Simulation summary

## (111)-oriented polar orthorhombic Hf0.5Zr0.5O2 (space group Pca2_1) between short-circuited (0001)-oriented ruthenium electrodes, 6 cation planes thick, ordered alloy, hcp Ru strained to fit the film, abrupt single-domain model, polarization counted from cubic fluorite, with W in place of the metal of the electrode's first plane at its top interface, polarized toward the top interface, at the interface that the polarization points away from
r2SCAN+rVV10 results
remark: not checked against measurements; the film became distorted at an interface
areal density of O(film)–Ru(electrode) contacts: 11.0 per nm²
minimum O(film)–Ru(electrode) interatomic distance d_min: 1.99 Å
average O(film)–Ru(electrode) contact distance: 2.18 Å
areal density of Zr(film)–Ru(electrode) contacts: 17.7 per nm²
minimum Zr(film)–Ru(electrode) interatomic distance d_min: 2.91 Å
average Zr(film)–Ru(electrode) contact distance: 3.41 Å